| Crystal | Space group | System | Functional | Remark | Result |
|---|---|---|---|---|---|
| VSiO3 | C2/c, monoclinic | (001) surface, 9.9-Å-thick slab | r2SCAN+D3(BJ)-ATM | not the ground state | total magnetic moment per atom 0.50 μB per atom |
| AlW5Ta6 | Immm, orthorhombic | (001) surface, 6.8-Å-thick slab | PBEsol | - | electron work function 5.04 eV |